DFT results

Calculations on WFe2Al (space group P4/mmm) with HSE06 hybrid DFT (remark: doubtful: it includes the strain energy of another functional's geometry) yield an energy of formation of 0.45 eV/atom.